Simulation summary

compound & space group & functional & ΔEf [eV/atom] \\
\hline
LuAlSi & Cmcm & optB86b-vdW & -0.61 \\